First-principles data

* amorphous phase of InGaZnO4 (270 K/ps quench), O atom (bonded to 2 In and 2 Zn; 3.03 Å from the defect) at interstitial H (charge -1; as a hydroxyl; nearest metals Ga at 2.5 Å, Ga at 2.6 Å, Zn at 2.6 Å, In at 2.7 Å and Ga at 2.8 Å): LAK on r2SCAN geometries (remark: such values missed their lab check; a learned potential made the glass; it may ionize in a larger cell; metals trap two of the electrons, and in HSE06 such forms are almost never as stable as charge +1; includes a lasting rearrangement of the glass) nuclear quadrupole coupling constant C_Q of ¹⁷O -2.18 MHz